| crystal | symmetry | case | theory | remark | result |
|---|---|---|---|---|---|
| AgMg2GaSe4 | Pmn21 | temperature: 300 | Boltzmann equation in r2SCAN | - | directionally averaged lattice thermal conductivity κL at room temperature from the r2SCAN phonon BTE 1.98 W/(m·K); worst-direction phonon thermal conductivity kph at room temperature (Boltzmann transport, r2SCAN) 1.81 W/(m·K); κph anisotropy ratio (max/min, 300 K, r2SCAN-BTE) 1.17; mean phonon Γ/ω at room temperature (r2SCAN BTE) 2.07 %; off-diagonal share of the lattice thermal conductivity at room temperature from r2SCAN Boltzmann transport 5.91 % |
| Zn4SeS3 | Pmm2 | temperature: 300 | Boltzmann equation in r2SCAN+rVV10 | - | directionally averaged lattice thermal conductivity κL at room temperature from the r2SCAN phonon BTE 20.89 W/(m·K); worst-direction phonon thermal conductivity kph at room temperature (Boltzmann transport, r2SCAN) 20.25 W/(m·K); κph anisotropy ratio (max/min, 300 K, r2SCAN-BTE) 1.07; mean phonon Γ/ω at room temperature (r2SCAN BTE) 1.40 %; off-diagonal share of the lattice thermal conductivity at room temperature from r2SCAN Boltzmann transport 1.00 % |
| Gd₂Cu₂As₃O | P2₁/m | temperature: 300 | Boltzmann equation in r2SCAN | without scattering by electrons or spins; metallic, and in good metals electrons carry most of the heat; the lattice part leaves out scattering by electrons, so may be too high | directionally averaged lattice thermal conductivity κL at room temperature from the r2SCAN phonon BTE 3.79 W/(m·K); lattice thermal conductivity along the least conductive direction at room temperature (r2SCAN) 1.33 W/(m·K); κph anisotropy ratio (max/min, 300 K, r2SCAN-BTE) 3.86 |
| CuGa₂AsSe₂ | I-4m2 | temperature: 300 | Boltzmann equation in r2SCAN | - | directionally averaged lattice thermal conductivity κL at room temperature from the r2SCAN phonon BTE 9.58 W/(m·K); worst-direction phonon thermal conductivity kph at room temperature (Boltzmann transport, r2SCAN) 7.21 W/(m·K); κph anisotropy ratio (max/min, 300 K, r2SCAN-BTE) 1.49; mean phonon Γ/ω (r2SCAN, 300 K) 1.5 % |